* rhombohedral Hf2Zr2Tl2C3 (hafnium zirconium thallium carbide) in R-3m, without spin polarization: r2SCAN mean atomic volume 17 Å^3/atom